Simulation summary

a-InGaZnO4 functionalized with OH at 6.9 groups/nm², Ga atom (in C2H6Ga; bonded to 2 C, and to 2 O of the surface) of reacted GaMe3 (split into C2H6Ga (on O) and CH3 (on Ga)), adsorbed at an areal density of 0.86/nm²
functional: r2SCAN ΔSCF on r2SCAN+rVV10 geometries
remark: not checked against measurements; one small patch, and a learned potential made the glass; the surface is metastable, as it has a lower form; other products may be lower
Ga 2p3/2 BE shift vs. Ga with 3 C neighbors in gaseous Me3Ga: -1.39 eV
initial-state part of the Ga 2p3/2 shift (relative to Ga bonded to 3 C in gaseous GaMe3): -0.42 eV
final-state (screening) part of the Ga 2p3/2 shift (relative to Ga bonded to 3 C in gaseous GaMe3): -0.97 eV